{"formula": "MgHf4Al4C7", "sg": "P-3m1", "xc": "r²SCAN", "volume [Å³/atom]": 12}
{"formula": "tetragonal GeTa8TeO25", "sg": "I-4", "xc": "HSE06", "volume [Å³/atom]": 13}
{"formula": "rhombohedral Cd3Ag6Sb4Se9S3", "sg": "R3", "case": "temperature: 300", "xc": "Boltzmann equation in the hybrid HSE06", "mean lattice thermal conductivity at 300 K by the Boltzmann equation in HSE06 [W/(m K)]": 0.55, "lattice thermal conductivity in its worst direction at 300 K by the Boltzmann equation in HSE06 [W/(m K)]": 0.54, "ratio of the best direction's lattice thermal conductivity to the worst's at 300 K by the Boltzmann equation in HSE06": 1.02, "mean width of the phonons, as a share of their frequency, at 300 K by the Boltzmann equation in HSE06 [%]": 6.12, "share of the lattice thermal conductivity that is tunnelling between modes at 300 K by the Boltzmann equation in HSE06 [%]": 24.37}
{"formula": "monoclinic potassium hexachlorotitanate", "sg": "P21/c", "case": "spin polarisation off", "xc": "r2SCAN+U+rVV10", "formation energy [eV/atom]": -2.0, "lab value": "K2TiCl6 (Fm-3m): formation enthalpy = -2.012 eV/atom"}
{"formula": "(100) cubic radium telluride surface", "sg": "Fm-3m", "xc": "r2SCAN+rVV10", "surface energy [J/m2]": 0.4}
{"formula": "cubic zinc rhodium oxide", "sg": "Fd-3m", "xc": "r²SCAN", "formation energy [eV/atom]": -1.1}
{"formula": "rhombohedral SnGeTe2", "sg": "R3m", "xc": "strained cells' stresses (r2SCAN)", "longitudinal modulus, as AMSET was given it [GPa]": 58}
{"formula": "orthorhombic ZnAcAsO", "sg": "Cmcm", "xc": "HSE06", "theoretical band gap [eV]": 0.1}
{"formula": "tetragonal Cu2CaSi2", "sg": "I4/mmm", "xc": "linear response in PBEsol", "electron-phonon coupling λ": 0.26}
{"formula": "hexagonal beryllium selenide", "sg": "P63mc", "xc": "r2SCAN+rVV10", "density [g/cm³]": 4.28, "energy above competing phases [meV/atom]": -940, "cohesive energy [eV/atom]": 4.23, "lab value": "BeSe (F-43m): cohesive energy = 725 kJ/mol (heats of formation); BeSe (sphalerite, F-43m): density = 4.315 g/cm³"}
{"formula": "rhombohedral Mo3V4", "sg": "R-3", "xc": "r²SCAN", "shear modulus [GPa]": 61, "Young's modulus [GPa]": 168}
{"formula": "(11-20) hexagonal barium nickelate surface", "sg": "P63cm", "case": "spin polarisation off", "xc": "LDA", "surface energy [J/m2]": 0.7}
{"formula": "Rb2TeSeS", "sg": "Cc", "xc": "r²SCAN", "electronic permittivity by r2SCAN": 5.81}
{"formula": "monoclinic MgLiBS3", "sg": "Cc", "xc": "HSEsol", "formation energy [eV/atom]": -1.0}
{"formula": "hexagonal SmKO2", "sg": "P63/mmc", "xc": "r2SCAN+rVV10", "formation energy [eV/atom]": -3.0}
{"formula": "(001) orthorhombic Bi5Y6Te7 surface", "sg": "C222", "xc": "r2SCAN+rVV10", "work function [eV]": 5.2}